DFT results

## interstitial carbon close to the interface of nitridated SiO2 on the polar faces of 4H-SiC, 1.8 Å into the amorphous SiO2 from interface 1, the Si face, (0001), of 4H-SiC against nitrided SiO2, bonded to 1 C + 1 H at charge +2, bonded to 1 C + 2 Si at charge -2
DFT-HSE06 results
remark: one site in one model; the defect moves or rebonds away from this site
net magnetic moment (spin only) in charge state 0: 0.00 Bohr magnetons
minimum bond length at the C atom (C–C bond), charge state 0: 1.214 angstrom
intrinsic atomic orbital (IAO) partial charge of C in charge state 0: -0.31 e